Computed values

formula  system  functional  remark  result
the reaction cyclo[C(C(CH2)(CH3))CHCHC(CH3)(O)CHCH]* + O* → cyclo[C(C(CH)(CH3))CHCHC(CH3)(O)CHCH]* + OH* on Ru(10-11)  -  r²SCAN+rVV10//rev-vdW-DF2  the same calculation in rev-vdW-DF2 missed its lab check  activation barrier from the separately adsorbed reactants 1.63 eV
HI* + Br* → HBr* + I* over Mo(110) at an Br precoverage of 6.2 per nm²  1.12 nm² cell  rev-vdW-DF2  this method missed its lab check on clean surfaces' barriers; the layer rearranges into a higher form than its reference, and a lower one may exist; the path may rise further; only an estimate, as no saddle converged  activation barrier from the separately adsorbed reactants 1.01 eV; reverse activation barrier from the separately adsorbed products 1.00 eV